- reaction CH$_3$OH* → CH$_3$* + OH* on Mo(321) precovered with 1.2 PhEt per nm², 1.67 nm² cell, PhEt: ethylbenzene: harmonic transition-state theory on optB88-vdW//rev-vdW-DF2 (remark: the same calculation in rev-vdW-DF2 missed its lab check on clean surfaces' barriers; any barrier to entering the layer is left out) log10 of the reaction probability per collision from the gas (300 °C, if the layer doesn't block it) -1.4
- decomposition of *(CH₃)₂NNH₂ to *N(CH₃)₂ and *NH₂ on C₂H₅-modified Ru(0001) (C₂H₅ coverage 4.9 nm⁻²), slab area 1.02 × 10⁻¹⁴ cm² per cell: harmonic transition-state theory on RPBE//rev-vdW-DF2 (remark: the layer has a lower arrangement that the search missed; the barrier may be too high, as the path starts above the reactants' lowest state; the search may have missed a lower arrangement of the layer; any barrier to entering the layer is left out; may be too fast, as any rise to the separated fragments isn't counted) log10 of the reaction probability per collision from the gas (300 °C, if the layer doesn't block it) -19.6
- Ni(iPr-amd)2* → Ni(CH$_3$CH(CH$_2$)NC(CH$_3$)NCH(CH$_3$)CH$_3$)(iPr-amd)* + H* on Al/Ni-terminated NiAl(110) at a CH$_3$ precoverage of 2.4 nm⁻², 1.64 nm² cell, iPr-amd: N,N'-diisopropylacetamidinate: harmonic transition-state theory on rev-vdW-DF2 (remark: this method missed its lab check on clean surfaces' barriers; any barrier to entering the layer is left out; DFT didn't follow the whole path; may be too fast, as any rise to the separated fragments isn't counted) log10 of the reaction probability per collision from the gas (300 °C, if the layer doesn't block it) 0.0
- the reaction HCHO* → HCO* + H* on Rh(111) precovered with 2.5 Me-amd per nm², 1.57 nm² cell, Me-amd: N,N'-dimethylacetamidinate: harmonic transition-state theory on rev-vdW-DF2 (remark: this method missed its lab check on clean surfaces' barriers; any barrier to entering the layer is left out) log10 of the reaction probability per collision from the gas (300 °C, if the layer doesn't block it) 0.0
- reaction SiH$_3$N(CH$_3$)$_2$* → SiH$_2$N(CH$_3$)$_2$* + H* on Ni/Si-terminated NiSi(111) precovered with 1.9 (EtCp) per nm², in-plane cell area 1.54 nm²: harmonic transition-state theory on rev-vdW-DF2 (remark: this method missed its lab check on clean surfaces' barriers; the saddle has no imaginary mode on a rigid slab; any barrier to entering the layer is left out; the saddle is mainly another motion than the bond's breaking; may be too fast, as any rise to the separated fragments isn't counted) log10 of the reaction probability per collision from the gas (300 °C, if the layer doesn't block it) -1.0
- reaction SiH$_3$N(CH$_3$)$_2$* → SiH$_2$N(CH$_3$)$_2$* + H* on Ni-terminated δ-Ni$_2$Si(100) (axes b < a < c) precovered with 2.9 CH$_2$CHCH$_2$ per nm², in-plane cell area 1.05 nm²: harmonic transition-state theory on optB88-vdW//rev-vdW-DF2 (remark: the same calculation in rev-vdW-DF2 missed its lab check on clean surfaces' barriers; the layer rearranges into a higher form than its reference, and a lower one may exist; may be too fast, as any rise to the separated fragments isn't counted) log10 of the reaction probability per collision from the gas (300 °C, if the layer doesn't block it) 0.0
- reaction AlH3(N(CH3)3)* → AlH3* + N(CH3)3* on Ir(111) precovered with 1.9 hfac per nm², 1.61 nm² cell, hfac: hexafluoroacetylacetonate: harmonic transition-state theory on r2SCAN+rVV10//rev-vdW-DF2 (remark: the same calculation in rev-vdW-DF2 missed its lab check on clean surfaces' barriers; the barrier may be too high, as the path starts above the reactants' lowest state; only an estimate, as no saddle converged; may be too fast, as any rise to the separated fragments isn't counted; further bonds break past the saddle) log10 of the reaction probability per collision from the gas (300 °C, if the layer doesn't block it) 0.0
- the reaction MoBr4* → MoBr3* + Br* on Si-terminated Mo3Si(110) precovered with 8.9 Si per nm², 1.35 nm² cell: harmonic transition-state theory on RPBE//rev-vdW-DF2 (remark: the saddle has no imaginary mode on a rigid slab; may be too fast, as any rise to the separated fragments isn't counted) log10 of the reaction probability per collision from the gas (300 °C) -0.1
- reaction Ru(acac)2(CO)2* → Ru(acac)(CO)2* + acac* on Al-terminated RuAl(100) precovered with 11.2 H per nm², 1.61 nm² cell, acac: acetylacetonate: harmonic transition-state theory on optB88-vdW//rev-vdW-DF2 (remark: the same calculation in rev-vdW-DF2 missed its lab check on clean surfaces' barriers; any barrier to entering the layer is left out; the saddle is mainly another motion than the bond's breaking; may be too fast, as any rise to the separated fragments isn't counted) log10 of the reaction probability per collision from the gas (300 °C, if the layer doesn't block it) 0.0
- reaction PtCl2(CO)2* → PtCl2(CO)* + CO* on Si-terminated PtSi(011) (axes b < a < c) precovered with 3.8 N(CH3)2 per nm², in-plane cell area 1.58 nm²: harmonic transition-state theory on optB88-vdW//rev-vdW-DF2 (remark: the same calculation in rev-vdW-DF2 missed its lab check on clean surfaces' barriers; any barrier to entering the layer is left out; DFT didn't follow the whole path; may be too fast, as any rise to the separated fragments isn't counted) log10 of the reaction probability per collision from the gas (300 °C, if the layer doesn't block it) 0.0